First-principles data

Compound; Symmetry; Method; Heat of formation [eV atom⁻¹]
ordered Ga0.6Al0.4As0.6Sb0.4; #160; PET-OMat-S (machine-learned potential); -0.25